- amorphous SiO2 with 4.1 OH per nm², H2 adsorbed on a full inhibitor layer of HCOOH (bound by HCOOH + OH* → CHO2* + H2O; 4.1 per nm²), 1.45 nm² cell: rev-vdW-DF2//r2SCAN+rVV10 (remark: r2SCAN+rVV10 missed its lab check on layers' densities and losses; one patch of a glass that a learned potential made; the slab has a lower form) ΔE<sub>ads</sub> for the molecularly adsorbed state (negative = stable) -0.08 eV